Simulation summary

PBE0-D3(BJ)//ωB97X-D3(BJ) predicts that the gas-phase ion-pair formation e⁻ + GaCl2(NMe3) → GaCl(NMe3)⁺ + Cl⁻ + e⁻ (remark: not checked against measurements) has a thermodynamic threshold energy at 0 K of 6.77 eV.
r2SCAN-D4//ωB97X-D3(BJ) predicts that the gas-phase dissociative electron attachment e⁻ + GeMe3Et → GeMe3⁻ + C2H5 (remark: not checked against measurements) has a thermodynamic threshold energy at 0 K of 1.84 eV.
r2SCAN-D4//ωB97X-D3(BJ) gives the gas-phase dissociative electron attachment e⁻ + AlH3(NEtMe2) → AlH2(NEtMe2)⁻ + H (remark: not checked against measurements) a thermodynamic threshold energy at 0 K of 3.41 eV.
ωB97M-V//ωB97X-D3(BJ) predicts that the gas-phase dissociative electron attachment e⁻ + SnMe2Et → SnMe2 + C2H5⁻ (remark: not checked against measurements) has a thermodynamic threshold energy at 0 K of 1.72 eV.
B2GP-PLYP-D3(BJ)//ωB97X-D3(BJ) gives the gas-phase dissociative electron attachment e⁻ + SnCl3(StBu) → SnCl2(StBu)⁻ + Cl (remark: not checked against measurements) a thermodynamic threshold energy at 0 K of -0.04 eV.
r2SCAN-D4//ωB97X-D3(BJ) gives ion-pair production in the gas phase (e + GeHBr2 → GeHBr⁺ + Br⁻ + e) (remark: not checked against measurements) a thermodynamic threshold energy at 0 K of 8.01 eV.
PBE0-D3(BJ)//ωB97X-D3(BJ) predicts that the gas-phase DI process e⁻ + TaF3(NH2) → 2e⁻ + TaF3⁺ + NH2 (remark: not checked against measurements) has a thermodynamic threshold energy at 0 K of 11.89 eV.
ωB97M-V//ωB97X-D3(BJ) predicts that the gas-phase dissociative electron attachment e⁻ + WI → W⁻ + I (remark: not checked against measurements; includes a large, rough spin-orbit shift) has a thermodynamic threshold energy at 0 K of 1.81 eV.
CCSD(T)//ωB97X-D3(BJ) predicts that the gas-phase dissociative ionization e⁻ + ReO2Cl → ReO2⁺ + Cl + 2 e⁻ (remark: not checked against measurements; some of this molecule's thresholds have a large triples correction; a ground state's spin is unsure) has a thermodynamic threshold energy at 0 K of 13.95 eV.
PBE0-D3(BJ)//ωB97X-D3(BJ) gives the gas-phase electron-impact dissociative ionization SiF(NH3) + e⁻ → F⁺ + Si(NH3) + 2e⁻ (remark: not checked against measurements) a thermodynamic threshold energy at 0 K of 23.17 eV.
CCSD(T)//ωB97X-D3(BJ) predicts that the gas-phase dissociative electron attachment e⁻ + SiF3(NEtMe) → SiF2(NEtMe) + F⁻ (remark: not checked against measurements) has a thermodynamic threshold energy at 0 K of 3.71 eV.
CCSD(T)//ωB97X-D3(BJ) predicts that dissociative electron capture by gaseous CoOF to give CoF + O⁻ (remark: not checked against measurements; some of this molecule's thresholds have a large triples correction; a ground state's spin is unsure) has a thermodynamic threshold energy at 0 K of 3.35 eV.
PBE0-D3(BJ)//ωB97X-D3(BJ) predicts that the gas-phase dissociative electron attachment e⁻ + Hf(OiPr)4 → Hf(OiPr)3⁻ + OiPr (remark: not checked against measurements) has a thermodynamic threshold energy at 0 K of 4.74 eV.
ωB97M-V//ωB97X-D3(BJ) gives the LaH(NH2)⁺ + H + 2e⁻ channel in electron ionization of gaseous LaH2(NH2) (remark: not checked against measurements) a thermodynamic threshold energy at 0 K of 8.14 eV.
PBE0-D3(BJ)//ωB97X-D3(BJ) gives the NCl2⁺ + Cl + 2e⁻ channel in electron ionization of gaseous NCl3 (remark: not checked against measurements) a thermodynamic threshold energy at 0 K of 11.46 eV.
ωB97M-V//ωB97X-D3(BJ) predicts that the GeF3⁺ + Br + 2e⁻ channel in electron ionization of gaseous GeF3Br (remark: not checked against measurements) has a thermodynamic threshold energy at 0 K of 13.41 eV.